MACE-MPA-0 (machine-learned potential) predicts that ZrTi4N5 [R-3m] has a cell volume per atom of 10.1 Å3/atom.
PBE predicts that Zn5S3Se2 [R3m] has a cell volume per atom of 21.5 Å3/atom.